Computed values

| Compound | System | Theory | Remark | Result |
|---|---|---|---|---|
| amorphous SiO2 surface bearing 4.1 OH per square nanometer | etch step (*O)2SiF2 + COF2(g) → (*O)SiF3 + *OCOF (COF2 breaking the Si-O back bond; once the site has reacted with 1 HF), fourfold-coordinated Si, initially 1.57/1.58 Å from its F neighbors and 1.59/1.61 Å from its O neighbors, 1.61 Å bond dissociates, 1.45 nm² simulation cell | r²SCAN+rVV10 | one patch of a glass that a learned potential made; one site of one small amorphous model; the surface is metastable, as it has a lower form | calculated energy gap E_g of the thin slab with its surface states prior to the reaction 6.33 eV; calculated thin-slab energy gap at the reaction saddle point, taking surface states into account 6.06 eV; calculated HOMO–LUMO gap of the thin slab with the reaction products adsorbed, including surface states 6.16 eV |
| otherwise Cl-covered Si(001)-2×1 | reaction GeH3Cl(g) → GeH3* + Cl* (dissociative adsorption) at the two atoms of one dimer (bare Si and bare Si), 2.36 nm² cell | HSE06-D3(BJ)//r²SCAN+rVV10 | its k-points omit Γ, so the gap may be too wide | calculated initial band gap E_g of the thin slab with its surface states 1.56 eV; E_HOMO (slab, vs. vacuum, before reaction) -6.32 eV; vacuum-referenced LUMO level of the slab prior to the reaction -4.76 eV; calculated E_LUMO − E_HOMO of the thin slab in the TS configuration (surface states counted) 1.88 eV; calculated HOMO–LUMO gap of the thin slab with adsorbed reaction products (including surface states) 2.29 eV |